Simulation summary

* Sn3AlBa (P2/m): r2SCAN meta-GGA formation energy -0.41 eV per atom
* Mo2S5 (P1): r2SCAN meta-GGA formation energy -0.83 eV per atom
* Th3SeS2 (P-3m1): r2SCAN meta-GGA formation energy -1.94 eV per atom
* ScAsS (Cmcm): r2SCAN meta-GGA formation energy -1.44 eV per atom